## ordered CsBr₀.₅I₀.₅ (110) [P4/mmm], 15.5 Å film
WC results
remark: doubtful: it includes the strain energy of another functional's geometry
surface energy: 0.13 J/m²

## rutile MoO₂ (001) [P4₂/mnm], 6.7 Å film
LDA results
surface energy: 1.91 J/m²

## chalcopyrite AgAlTe₂ (110), 8.8 Å film
PBEsol+D3(BJ) results
remark: doubtful: it includes the strain energy of another functional's geometry
surface energy: 0.61 J/m²

## Nb (110) [Im-3m], 14.0 Å film
r2SCAN results
remark: doubtful: it includes the strain energy of another functional's geometry
surface energy: 2.22 J/m²
experimental value: Nb (Im-3m): mean surface energy = 2.1 J/m² (high temperature, printed temperature unit doubtful)

## W3Mo [Cmmm], (010) surface, 4.5 Å film
PBE results
remark: doubtful: it includes the strain energy of another functional's geometry
surface energy: 3.02 J/m²

## MoGeSi (100) [I4mm], 6.6 Å film
optB88-vdW results
remark: doubtful: it includes the strain energy of another functional's geometry
surface energy: 2.25 J/m²

## marcasite-type FeSe₂ (100), 11.8 Å film
PBEsol results
surface energy: 1.78 J/m²

## CoCu (100) [C2/m], 12.3 Å film
PET-OMat-S (machine-learned potential) results
surface energy: 1.63 J/m²

## Bi₃SbSe₃Te₃ (010) [Cm], 6.3 Å film
PBEsol results
surface energy: 0.39 J/m²

## ordered Mg₀.₈Zn₀.₂O (010) [Immm], 8.4 Å film
LDA results
remark: doubtful: it includes the strain energy of another functional's geometry
surface energy: 1.20 J/m²

## CaZrO₃ (11-20) [P3m1], 3.5 Å film
LDA results
surface energy: 1.19 J/m²

## rock-salt LaAs (001), 15.3 Å film
PBEsol results
surface energy: 0.65 J/m²

## Na₂ThF₆ (10-10) [P-62m], 10.4 Å film
r²SCAN+D4 results
remark: doubtful: it includes the strain energy of another functional's geometry
surface energy: 0.38 J/m²

## YTh3 [Pm-3m], (111) surface, 11.5 Å film
PBEsol results
surface energy: 1.10 J/m²

## chalcopyrite ZnSnAs₂ (110) [I-42d], 10.3 Å film
MACE-MPA-0 (machine-learned potential) results
surface energy: 0.52 J/m²

## AgAs₂ (001) [Pnnm], 9.1 Å film
PBEsol results
remark: doubtful: it includes the strain energy of another functional's geometry
surface energy: 0.79 J/m²

## GaAlNP (11-20) [P3m1], 5.3 Å film
PBEsol results
surface energy: 0.74 J/m²

## ordered Ge₀.₅Sn₀.₅O₂ (010) [Cmmm], 6.6 Å film
PBE results
remark: doubtful: it includes the strain energy of another functional's geometry
surface energy: 0.78 J/m²

## Al₂CO (11-20) [P-6m2], 8.7 Å film
MACE-MPA-0 (machine-learned potential) results
surface energy: 1.28 J/m²

## Co₃Cu₂ (001) [C2/m], 7.9 Å film
SevenNet-l3i5 (machine-learned potential) results
surface energy: 1.95 J/m²

## HfZrCN (11-20) [R3m], 9.7 Å film
PBE results
remark: doubtful: it includes the strain energy of another functional's geometry
surface energy: 3.15 J/m²

## ordered Hf₀.₆Zr₀.₄ (001) [C2/m], 21.7 Å film
LDA results
remark: doubtful: it includes the strain energy of another functional's geometry
surface energy: 2.22 J/m²

## Ga2Al2SbAs3 [R3m], (11-20) surface, 8.3 Å film
PBE results
surface energy: 0.54 J/m²

## rutile SnO2 [P42/mnm], (100) surface, 7.2 Å film
MACE-MPA-0 (machine-learned potential) results
surface energy: 1.15 J/m²

## In2GaSb2As [Cm], (010) surface, 9.0 Å film
MACE-MPA-0+D3(BJ) (machine-learned potential) results
surface energy: 0.60 J/m²

## TiVO₄ (100) [I-4m2], 7.5 Å film
PBEsol results
remark: doubtful: it includes the strain energy of another functional's geometry
surface energy: 0.63 J/m²

## β-WSi₂ (0001), 11.0 Å film
RPBE results
remark: doubtful: it includes the strain energy of another functional's geometry
surface energy: 1.78 J/m²

## CuIn₄ (110) [Ccce], 8.2 Å film
r2SCAN results
remark: doubtful: it includes the strain energy of another functional's geometry
surface energy: 0.61 J/m²

## cubic RuTe₂ (001), 6.4 Å film
PET-MAD-S 1.6 (machine-learned potential) results
surface energy: 0.89 J/m²

## Heusler TiRu₂Al (110) [Fm-3m], 8.5 Å film
PBEsol results
surface energy: 2.59 J/m²

## IrPd₃ (010) [P2₁/m], 7.7 Å film
PW91 results
remark: doubtful: it includes the strain energy of another functional's geometry
surface energy: 1.75 J/m²

## GeSi₂N₄ (010) [P2₁/m], 5.9 Å film
PBE+D3(BJ) results
remark: doubtful: it includes the strain energy of another functional's geometry
surface energy: 2.62 J/m²